DFT results

gas-phase dissociative ionization e⁻ + Mo(CO)2(CNMe) → Mo(CO)(CNMe)⁺ + CO + 2 e⁻, CNMe: methyl isocyanide
functional: r2SCAN-D4//ωB97X-D3(BJ)
remark: not checked against measurements
thermodynamic energy threshold E_thr at 0 K: 8.78 eV

SiH₃⁺ + MoF₅ + 2e⁻ fragmentation channel of gas-phase Mo(SiH₃)F₅ under electron impact
functional: ωB97M-V//ωB97X-D3(BJ)
remark: not checked against measurements
thermodynamic energy threshold E_thr at 0 K: 8.95 eV

SO₂F⁻ formation through loss of neutral OH in DEA to gaseous FSO₃H, parent molecule: fluorosulfonic acid
functional: ωB97M-V//ωB97X-D3(BJ)
remark: not checked against measurements
thermodynamic energy threshold E_thr at 0 K: 0.01 eV

gas-phase formation of a rearranged OAc⁺ ion via e⁻ + ZrCl₃(OAc) → ZrCl₃ + OAc⁺ + 2e⁻
functional: B2GP-PLYP-D3(BJ)//ωB97X-D3(BJ)
remark: not checked against measurements
thermodynamic energy threshold E_thr at 0 K: 12.99 eV

electron-impact fragmentation of Fe(C₄H₆)(CO)₃ gas into the anion Fe(C₄H₆)(CO)₂⁻ and the cation CO⁺, ligand: butadiene
functional: PBE0-D3(BJ)//ωB97X-D3(BJ)
remark: not checked against measurements; the double hybrid and the other functionals disagree
thermodynamic energy threshold E_thr at 0 K: 14.09 eV

dissociative attachment of a free electron to TaF₅(CO) (gas phase, products TaF₄(CO)⁻ and F)
functional: B2GP-PLYP-D3(BJ)//ωB97X-D3(BJ)
remark: not checked against measurements
thermodynamic energy threshold E_thr at 0 K: 3.76 eV

the gas-phase dissociative electron attachment e⁻ + Si(SiH3)Cl → SiCl + SiH3⁻
functional: CCSD(T)//ωB97X-D3(BJ)
remark: not checked against measurements
thermodynamic energy threshold E_thr at 0 K: 1.04 eV

dissociative ionization of gas-phase AsF₃ by electron impact to give AsF₂⁺ + F + 2e⁻
functional: PBE0-D3(BJ)//ωB97X-D3(BJ)
remark: not checked against measurements
thermodynamic energy threshold E_thr at 0 K: 13.98 eV

gas-phase dissociative electron attachment e⁻ + AlHMe → AlMe + H⁻
functional: ωB97M-V//ωB97X-D3(BJ)
remark: not checked against measurements
thermodynamic energy threshold E_thr at 0 K: 1.07 eV

gas-phase dissociative ionization e⁻ + IrCp(cod) → IrCp⁺ + cod + 2 e⁻, cod: 1,5-cyclooctadiene
functional: r2SCAN-D4//ωB97X-D3(BJ)
remark: not checked against measurements
thermodynamic energy threshold E_thr at 0 K: 11.87 eV

dissociative ionization of gaseous CoOCl into CoO + Cl⁺ + 2 e⁻ by electron impact
functional: PBE0-D3(BJ)//ωB97X-D3(BJ)
remark: not checked against measurements
thermodynamic energy threshold E_thr at 0 K: 17.10 eV

loss of H⁻ from MoHF₃ on gas-phase electron attachment to leave neutral MoF₃
functional: r2SCAN-D4//ωB97X-D3(BJ)
remark: not checked against measurements
thermodynamic energy threshold E_thr at 0 K: 1.85 eV